DFT results

Mo/Si-terminated tetragonal MoSi2(110) with one Si atom 4.5 Å below the surface replaced by Sn by rev-vdW-DF2 -> Δz of Sn from the topmost clean-surface atoms (positive outward) -4.51 angstrom, displacement Δr of Sn from its nominal lattice site 0.06 angstrom, d_min(Sn–Mo) 2.67 angstrom, d_min(Sn–Si) 2.68 angstrom, net Bader charge of Sn 0.21 e, largest shift in a host atom's position 0.15 angstrom
tin incorporated substitutionally at one lattice site 3.4 Å into ferromagnetic nickel from its (100) surface by rev-vdW-DF2 -> Δz of Sn from the topmost clean-surface atoms (positive outward) -3.38 angstrom, displacement Δr of Sn from its nominal lattice site 0.06 angstrom, d_min(Sn–Ni) 2.52 angstrom, net Bader charge of Sn 0.58 e, ΔM_slab -2.7 μB, largest shift in a host atom's position 0.16 angstrom
Sn in place of one Ti atom 4.2 Å below the TiN(100) surface by rev-vdW-DF2 -> Δz of Sn from the topmost clean-surface atoms (positive outward) -4.26 angstrom, displacement Δr of Sn from its nominal lattice site 0.01 angstrom, d_min(Sn–N) 2.13 angstrom, net Bader charge of Sn 2.01 e, largest shift in a host atom's position 0.12 angstrom